Computed values

Compound	System	Method	Remark	Calculated mean energy of the minority-spin Ge p level in the gap (above the valence band edge) [eV]	Calculated bottom of the minority-spin Ge p level in the gap (above the valence band edge) [eV]	Calculated top of the minority-spin Ge p level in the gap (above the valence band edge) [eV]	Filling of the minority-spin Ge p level in the gap [%]	Share on Ge of the minority-spin Ge p level in the gap [%]
AlP (F-43m) with Ge replacing 3.12% of the P atoms (7.6×10²⁰ cm⁻³)	periodic doping, neutral charge state, lattice vectors held at pristine r2SCAN values, -43m symmetry at the dopant, SOC off	LAK on r²SCAN geometries	not checked against measurements; another form is close in energy, and other methods may prefer it; its carriers are neither clearly free nor bound; the valence band edge is ill-defined	0.30	0.09	0.46	69	32